- Pr₅GeSi₂ (space group I4/mcm, No. 140): r2SCAN (remark: 4f moments left out) largest atomic magnetic moment 0.37 μB, spontaneous magnetization 0.05 T, absolute spin polarisation at the Fermi level 42 %, energy advantage of parallel spin alignment over the best alternative arrangement 28 meV per magnetic atom
- Gd2W4O15 (space group P21/c): r2SCAN+U+rVV10 (remark: the magnetic order is undecided) largest atomic magnetic moment 6.86 μB, spontaneous magnetization 0.00 T, energy advantage of parallel spin alignment over the best alternative arrangement 0.0 meV per magnetic atom
- NbMnCo₄ (space group F4̄3m, No. 216): r2SCAN largest atomic magnetic moment 3.64 μB, spontaneous magnetization 1.46 T, absolute spin polarisation at the Fermi level 34 %, energy advantage of parallel spin alignment over the best alternative arrangement 76 meV per magnetic atom
- monoclinic Gd₂MoO₆: r2SCAN+U (remark: the magnetic order is undecided) largest atomic magnetic moment 6.84 μB, spontaneous magnetization 0.00 T, energy advantage of parallel spin alignment over the best alternative arrangement -2 meV per magnetic atom
- chromic fluoride (space group R3̄c, No. 167): r2SCAN+U largest atomic magnetic moment 2.40 μB, spontaneous magnetization 0.00 T, energy advantage of parallel spin alignment over the best alternative arrangement -8.2 meV per magnetic atom; vs experiment: ordered moment = 3 μB (rhombohedral VF3 type, for Cr, neutron diffraction)
- Sr9Ni7O21 (space group R-3c): r2SCAN+U (remark: the magnetic order is undecided) largest atomic magnetic moment 1.68 μB, spontaneous magnetization 0.00 T, energy advantage of parallel spin alignment over the best alternative arrangement 0.0 meV per magnetic atom
- nickel(II) stannate (space group R3̄, No. 148): r2SCAN+U largest atomic magnetic moment 1.71 μB, spontaneous magnetization 0.00 T, energy advantage of parallel spin alignment over the best alternative arrangement -2 meV per magnetic atom
- Ni₁₅Ti₄O₂₄ (space group P3̄m1, No. 164): r2SCAN+U largest atomic magnetic moment 1.69 μB, spontaneous magnetization 0.43 T, energy advantage of parallel spin alignment over the best alternative arrangement -45 meV per magnetic atom
- chromium orthoniobate (space group I4₁md, No. 109): r2SCAN+U largest atomic magnetic moment 2.41 μB, spontaneous magnetization 0.00 T, energy advantage of parallel spin alignment over the best alternative arrangement -1 meV per magnetic atom
- terbium monosulfide (space group Pm3̄m, No. 221): r2SCAN (remark: 4f moments left out) largest atomic magnetic moment 0.28 μB, spontaneous magnetization 0.16 T, absolute spin polarisation at the Fermi level 13 %, energy advantage of parallel spin alignment over the best alternative arrangement 8 meV per magnetic atom
- Fe₅Ir₇ (space group Cmmm, No. 65): r2SCAN largest atomic magnetic moment 3.06 μB, spontaneous magnetization 0.16 T, absolute spin polarisation at the Fermi level 8 %, energy advantage of parallel spin alignment over the best alternative arrangement -64 meV per magnetic atom
- MnFeGe (space group P3̄m1, No. 164): r2SCAN largest atomic magnetic moment 3.74 μB, spontaneous magnetization 0.50 T, absolute spin polarisation at the Fermi level 23 %, energy advantage of parallel spin alignment over the best alternative arrangement -26 meV per magnetic atom
- FeZrCl₆ (space group P3̄1c, No. 163): r2SCAN+U+rVV10 (remark: the magnetic order is undecided) largest atomic magnetic moment 3.61 μB, spontaneous magnetization 0.00 T, energy advantage of parallel spin alignment over the best alternative arrangement 0.0 meV per magnetic atom
- Ho2Co3Ga5 (space group Ibam): r2SCAN (remark: 4f moments left out; the magnetic order is undecided) largest atomic magnetic moment 0.98 μB, spontaneous magnetization 0.00 T, absolute spin polarisation at the Fermi level 0.00 %, energy advantage of parallel spin alignment over the best alternative arrangement -3 meV per magnetic atom
- Gd₂Mo₄O₁₅ (space group P2₁/c, No. 14): r2SCAN+U (remark: the magnetic order is undecided) largest atomic magnetic moment 6.85 μB, spontaneous magnetization 0.49 T, energy advantage of parallel spin alignment over the best alternative arrangement 0.0 meV per magnetic atom
- Mn₂CoAl (space group F4̄3m, No. 216): r2SCAN largest atomic magnetic moment 3.37 μB, spontaneous magnetization 0.46 T, absolute spin polarisation at the Fermi level 71 %, energy advantage of parallel spin alignment over the best alternative arrangement -109 meV per magnetic atom; vs experiment: saturation moment per atom = 0.5 μB (inverse Heusler)